* Ti₃VO₆ (R3̄): r2SCAN volume 10.3 Å³/atom
* CdSn₃O₇ (P1̄): r2SCAN volume 12.1 Å³/atom
* Ba₈In₅Ta₅O₂₇ (P3̄m1): r2SCAN volume 14.2 Å³/atom
* Y₃SnC (Pm3̄m): r2SCAN+rVV10 volume 23.1 Å³/atom
* LiWN₂ (P6₃/mmc): r2SCAN volume 9.6 Å³/atom
* Na₂Si₆O₁₃ (P2₁/c): r2SCAN volume 14.2 Å³/atom
* Na3SrNb4O12 (R-3c): r2SCAN volume 12.3 Å³/atom
* V2ReN3 (P-6m2): r2SCAN volume 9.0 Å³/atom
* NaAuIn₃Pb (Cmcm): r2SCAN volume 25.6 Å³/atom
* YSbTe (P4/nmm): r2SCAN volume 28.3 Å³/atom
* Sc₃MgSb₃Te (P4/mmm): r2SCAN volume 25.7 Å³/atom
* Ti₁₂Tl₅C₈ (P6̄m2): r2SCAN volume 14.0 Å³/atom